{"compound": "Si(110) covered with hydrogen except at the reacting site", "system": "band of the Si-H stretch of SiH bonded to three Si (2 modes per cell) at the reacting site before the step Si2H6(g) → SiH3* + SiH3* (at two bonded surface atoms (bare Ge and bare Ge)), 1.3 nm² surface cell", "method": "r²SCAN+rVV10", "intensity-weighted harmonic frequency ΣI_iω_i/ΣI_i [cm⁻¹]": 2141, "band position with Morse anharmonic correction [cm⁻¹]": 2061, "harmonic band position after H → D exchange [cm⁻¹]": 1539}
{"compound": "Ge(100)-(2×1) surface made up of H–Ge–Ge–OH dimers with all OH groups on one side of the row", "system": "gain peak (mostly the antisymmetric deformation of CH3 bonded to Si) in the infrared difference spectrum (after less before, reacting groups only, field normal to the surface, 20 cm-1 line width) of the step O-H* + SiMe3(NMe2) → O-SiMe3* + HNMe2, 1.3 nm² surface cell", "method": "r²SCAN+rVV10", "remark": "the product may have lower forms", "harmonic frequency [cm⁻¹]": 1442}
{"compound": "GaN", "system": "substitutional P impurity at the N site neighboring a substitutional Ca impurity at the Ga site, charge +1, C1 symmetry, local vibrational mode: the highest of 3, in a phonon gap", "method": "r2SCAN", "remark": "its lab check passed, but had no case like this", "harmonic vibrational frequency [cm⁻¹]": 501, "ν̃_harm (¹⁴N → ¹⁵N at an N 1.82 Å from the defect P) [cm⁻¹]": 497}
{"compound": "β-Si3N4(0001) with 6.0 NH2 and 6.0 NH per nm²", "system": "band of the symmetric N-H stretch of hydrogen-bonded NH2 bonded to Si (one mode per cell) at the reacting site before the step N-MoF5* + N2H4 → N-MoF4(NHNH2)* + HF (earlier: MoF6 binds at N-H and loses F as HF; one surface proton had also moved), 1.5 nm² cell", "method": "r²SCAN+rVV10", "remark": "such values missed their lab check in r2SCAN+rVV10", "harmonic frequency [cm⁻¹]": 3486, "harmonic band position after H → D exchange [cm⁻¹]": 2521}